Computed values

When nickel germanide (Ni$_3$Ge$_4$) (C2/m) is calculated with r2SCAN, the reflectance (450 nm) is 52 %, the reflectance (550 nm) is 55 %, the reflectance (633 nm) is 56 % and the reflectance (650 nm) is 56 %.
We ran r2SCAN on RhAu7 (Fm-3m) and found that its reflectance (450 nm) is 61 %, its reflectance (550 nm) is 65 %, its reflectance (633 nm) is 73 % and its reflectance (650 nm) is 74 %.
We ran r2SCAN on Sc2Zr2N3 (C2/m) and found that its reflectance (450 nm) is 44 %, its reflectance (550 nm) is 45 %, its reflectance (633 nm) is 51 % and its reflectance (650 nm) is 51 %.
We ran r2SCAN on SrMg2Pd2 (I4/mmm) and found that its reflectance (450 nm) is 54 %, its reflectance (550 nm) is 68 %, its reflectance (633 nm) is 73 % and its reflectance (650 nm) is 73 %.
We ran r2SCAN on the Cu-In-Sn compound CuInSn (F$\bar{4}$3m) and found that its reflectance (450 nm) is 80 %, its reflectance (550 nm) is 81 %, its reflectance (633 nm) is 81 % and its reflectance (650 nm) is 81 %.
We ran r2SCAN+rVV10 on Sn$_5$SbSe$_4$ (I4/m) and found that its reflectance (450 nm) is 65 %, its reflectance (550 nm) is 67 %, its reflectance (633 nm) is 63 % and its reflectance (650 nm) is 63 %.
When Mn$_4$GeC$_2$As (P$\bar{6}$m2) is calculated with r2SCAN, the reflectance (450 nm) is 52 %, the reflectance (550 nm) is 51 %, the reflectance (633 nm) is 51 % and the reflectance (650 nm) is 51 %.
We ran r2SCAN on the La-Y-Rh-Pt compound LaYRhPt (Amm2) and found that its reflectance (450 nm) is 51 %, its reflectance (550 nm) is 51 %, its reflectance (633 nm) is 54 % and its reflectance (650 nm) is 54 %.
We ran r2SCAN on the Ca-La-Rh compound Ca$_2$La$_3$Rh$_2$ (C2/m) and found that its reflectance (450 nm) is 47 %, its reflectance (550 nm) is 49 %, its reflectance (633 nm) is 55 % and its reflectance (650 nm) is 56 %.
When Sn (tin) (Fm$\bar{3}$m) is calculated with r2SCAN, the reflectance (450 nm) is 83 %, the reflectance (550 nm) is 87 %, the reflectance (633 nm) is 79 % and the reflectance (650 nm) is 77 %.
When La6ScAg5 (Cmmm) is calculated with r2SCAN, the reflectance (450 nm) is 45 %, the reflectance (550 nm) is 54 %, the reflectance (633 nm) is 57 % and the reflectance (650 nm) is 57 %.
We ran r2SCAN on the Ba-Sr-Mg compound Ba$_3$SrMg$_8$ (P3m1) and found that its reflectance (450 nm) is 58 %, its reflectance (550 nm) is 58 %, its reflectance (633 nm) is 70 % and its reflectance (650 nm) is 72 %.
When titanium tantalum boride (TiTaB) (Cmcm) is calculated with r2SCAN, the reflectance (450 nm) is 45 %, the reflectance (550 nm) is 47 %, the reflectance (633 nm) is 48 % and the reflectance (650 nm) is 48 %.
We ran r2SCAN on the Ti-Co-Ni-Pt compound TiCoNiPt (Pmmm) and found that its reflectance (450 nm) is 67 %, its reflectance (550 nm) is 68 %, its reflectance (633 nm) is 67 % and its reflectance (650 nm) is 67 %.
We ran r2SCAN on Hf7Co2Sn2 (Imm2) and found that its reflectance (450 nm) is 48 %, its reflectance (550 nm) is 51 %, its reflectance (633 nm) is 53 % and its reflectance (650 nm) is 54 %.
We ran r2SCAN on the Ta-Co-In compound Ta$_2$Co$_2$In (P4/mbm) and found that its reflectance (450 nm) is 55 %, its reflectance (550 nm) is 56 %, its reflectance (633 nm) is 55 % and its reflectance (650 nm) is 55 %.
We ran r2SCAN on the Y-Ni-In-Sn compound Y$_2$NiIn$_2$Sn$_4$ (Cmmm) and found that its reflectance (450 nm) is 55 %, its reflectance (550 nm) is 53 %, its reflectance (633 nm) is 56 % and its reflectance (650 nm) is 57 %.
We ran r2SCAN on the Zr-Mo-Rh compound Zr$_2$MoRh (Fm$\bar{3}$m) and found that its reflectance (450 nm) is 54 %, its reflectance (550 nm) is 51 %, its reflectance (633 nm) is 59 % and its reflectance (650 nm) is 59 %.
When the Y-Cu-In-Ga compound Y$_2$Cu$_3$InGa$_4$ (P$\bar{4}$m2) is calculated with r2SCAN, the reflectance (450 nm) is 49 %, the reflectance (550 nm) is 52 %, the reflectance (633 nm) is 50 % and the reflectance (650 nm) is 50 %.
When the Pr-Zn compound PrZn$_5$ (P6/mmm) is calculated with r2SCAN, the reflectance (450 nm) is 58 %, the reflectance (550 nm) is 56 %, the reflectance (633 nm) is 54 % and the reflectance (650 nm) is 54 %.
When the La-Rh-Ag compound La$_2$RhAg (R3m) is calculated with r2SCAN, the reflectance (450 nm) is 45 %, the reflectance (550 nm) is 48 %, the reflectance (633 nm) is 51 % and the reflectance (650 nm) is 51 %.
We ran r2SCAN on Ba2AuAl3 (Fmmm) and found that its reflectance (450 nm) is 37 %, its reflectance (550 nm) is 40 %, its reflectance (633 nm) is 61 % and its reflectance (650 nm) is 63 %.
When the Ir-Pt-Zn compound IrPtZn$_2$ (P4/mmm) is calculated with r2SCAN, the reflectance (450 nm) is 51 %, the reflectance (550 nm) is 58 %, the reflectance (633 nm) is 55 % and the reflectance (650 nm) is 56 %.
We ran r2SCAN on lanthanum platinum silicide (La$_2$Pt$_5$Si) (Imm2) and found that its reflectance (450 nm) is 48 %, its reflectance (550 nm) is 52 %, its reflectance (633 nm) is 59 % and its reflectance (650 nm) is 60 %.
We ran r2SCAN on the La-Ni-Zn compound LaNi$_5$Zn$_7$ (Imm2) and found that its reflectance (450 nm) is 55 %, its reflectance (550 nm) is 59 %, its reflectance (633 nm) is 61 % and its reflectance (650 nm) is 61 %.
We ran r2SCAN on Co$_2$N (dicobalt nitride) (Pnnm) and found that its reflectance (450 nm) is 56 %, its reflectance (550 nm) is 60 %, its reflectance (633 nm) is 62 % and its reflectance (650 nm) is 62 %.
When the Ca-La-Cu-Ga compound CaLaCuGa (F$\bar{4}$3m) is calculated with r2SCAN, the reflectance (450 nm) is 62 %, the reflectance (550 nm) is 60 %, the reflectance (633 nm) is 53 % and the reflectance (650 nm) is 52 %.
When Hf3Cu2Ga4 (C2/m) is calculated with r2SCAN, the reflectance (450 nm) is 44 %, the reflectance (550 nm) is 47 %, the reflectance (633 nm) is 49 % and the reflectance (650 nm) is 49 %.
When the Ti-Pd-Au-Al compound TiPdAuAl (F$\bar{4}$3m) is calculated with r2SCAN, the reflectance (450 nm) is 41 %, the reflectance (550 nm) is 41 %, the reflectance (633 nm) is 41 % and the reflectance (650 nm) is 41 %.
When Hf$_4$GeAs (P4/mcc) is calculated with r2SCAN, the reflectance (450 nm) is 45 %, the reflectance (550 nm) is 50 %, the reflectance (633 nm) is 51 % and the reflectance (650 nm) is 51 %.
We ran r2SCAN on YScPTe (R3m) and found that its reflectance (450 nm) is 34 %, its reflectance (550 nm) is 31 %, its reflectance (633 nm) is 39 % and its reflectance (650 nm) is 39 %.
We ran r2SCAN on Y2Mg17 (R-3m) and found that its reflectance (450 nm) is 79 %, its reflectance (550 nm) is 77 %, its reflectance (633 nm) is 77 % and its reflectance (650 nm) is 76 %.